Calculated properties

crystal; system; theory; remark; energy of the transition state less that on the clean surface, both relative to the gas [eV]
step RhCl(PF₃)₂* + B* → Rh(PF₃)₂* + BCl* on Rh(211) with a preadsorbed B coverage of 11.2 nm⁻²; in-plane cell area 1.78 nm²; RPBE//rev-vdW-DF2; "the clean surface was searched harder than the layer; the clean surface's cell may differ in width"; -0.04
the reaction Ru(PhEt)(chd)* → Ru(chd)* + PhEt* on Ru(10-15) precovered with 5.9 CO per nm²; 1.69 nm² cell, PhEt: ethylbenzene, chd: 1,3-cyclohexadiene; RPBE//rev-vdW-DF2; the clean surface's value is doubtful; 2.91